According to ωB97M-V//ωB97X-D3(BJ), the gas-phase dissociative electron attachment e⁻ + GeMeBr → GeMe⁻ + Br (remark: not checked against measurements) has a 0 K thermochemical limit for the reaction of 2.79 eV.

At the CCSD(T)//ωB97X-D3(BJ) level, the IrO$_2$(OH)⁺ + OH⁻ channel in the electron-impact ion-pair dissociation of gas-phase IrO$_2$(OH)$_2$ (remark: not checked against measurements; some of this molecule's thresholds have a large triples correction) shows a 0 K thermochemical limit for the reaction of 10.03 eV.